Computed values

DFT (r2SCAN) gives Mn3CBi (space group Pm-3m) (remark: the magnetic order is undecided) a net magnetic moment of 0.00 μB/atom.
r2SCAN+rVV10 gives Pb2Al2Sb2Te3 (space group R-3m) a calculated least direct gap of 0.61 eV.
DFT (r2SCAN) gives Ca2Rh2Be (space group C2/c) a shear modulus of 27 GPa and a Young's modulus of 73 GPa.
DFT (r2SCAN) predicts that L12 UIr3 (remark: the magnetic order is undecided) has a largest atomic moment of 0.79 μB, a magnetisation of 0.09 T, a size of the spin polarisation at Fermi level of 45 % and a lead of parallel spins over the best other order of 2 meV per magnetic atom.